Simulation summary

Task: estimate the r2SCAN result for GeSiAs₂O (Cc, No. 9) (remark: doubtful: it includes the strain energy of another functional's geometry).
Answer: formation energy per atom -0.6 eV atom⁻¹

Task: estimate the GW (G0W0@PBE) result for antiperovskite Ca₃SbN (-1% uniaxial strain along [110]).
Answer: calculated Eg (direct) 0.767 eV

Task: estimate the PBE result for HfZrO₄ (HZO) (P-4m2, No. 115) (+0.8% uniaxial strain along [110]).
Answer: energy relative to the unstrained structure 0.841 meV/atom and applied uniaxial stress (σ > 0 for tension) 3.235 GPa

Q: What does PBE give for LuFe₂O₄ (C2/m, No. 12) (+2% biaxial strain in the (001) plane, other dimensions held)?
A: The maximum site-projected spin moment is 3.624 μB, the energy relative to the unstrained structure is 10.05 meV/atom and the average in-plane normal stress (+ tensile, − compressive) is 6.580 GPa.

Q: What does PBEsol give for cubic perovskite CsHgF₃ (+1.2% biaxial strain in the (001) plane)?
A: The static dielectric constant is 16.

Task: estimate the PBE result for NbRu₃O₈ (R-3, No. 148) (-3.6% uniaxial strain along [1-100], other dimensions held).
Answer: DOS within ~0.4 eV of EF 0.637 states/eV per atom, energy relative to the unstrained structure 19.19 meV/atom and applied uniaxial stress (σ > 0 for tension) -16.91 GPa

Q: What does rev-vdW-DF2 give for ScGe2SbTe5 (P3m1) (-1.5% biaxial strain in the (0001) plane)?
A: The volume is 29 Å^3/atom.

Q: What does PBEsol give for 4H-SiC (P63mc) (started as P63mc (form 1))?
A: The formation energy per atom is -0.3 eV atom⁻¹.
Experiment gives it a formation enthalpy of -66.6 kJ/mol (4H).

Task: estimate the r2SCAN+D3(BJ)-ATM result for TaNbN₂ (P-6m2, No. 187) (+3% biaxial strain in the (11-20) plane).
Answer: DOS within ~0.2 eV of EF 0.149 states/eV per atom, energy relative to the unstrained structure 40.61 meV/atom and average in-plane normal stress (+ tensile, − compressive) 19.72 GPa

Task: estimate the PBE+D3(BJ) result for TaPF (P3m1, No. 156).
Answer: formation energy per atom -1.0 eV atom⁻¹

Task: estimate the r2SCAN+D3(BJ) result for W₄SeS₇ (Cm, No. 8) (-3% biaxial strain in the (100) plane).
Answer: largest Se–ligand distance in the first coordination shell 2.509 Å and strain along the (100) plane normal 1.204 %

Q: What does GFN1-xTB (tight binding) give for W₂SSe₃ (Pmn2₁, No. 31)?
A: The volume is 18 Å^3/atom.

Task: estimate the PBE result for ZrCo₆Ge₆ (P6/mmm, No. 191) (+2% biaxial strain in the (0001) plane).
Answer: strain along the (0001) plane normal -1.061 %

Q: What does PBEsol give for YNbMo₂ (P2/m, No. 10)?
A: The average distance from the Y site to its 14 nearest neighbors is 3.126 Å.

Task: estimate the r2SCAN+rVV10 result for SnZnO₂ (P4mm, No. 99) (at 1.5 GPa).
Answer: DOS within ~0.4 eV of EF 0.147 states/eV per atom

Q: What does GW (G0W0@PBE) give for zinc-blende GaAs (F-43m)?
A: The calculated Eg (direct) is 0.616 eV.
Measurements on it find a band gap of 1.4 eV (zincblende).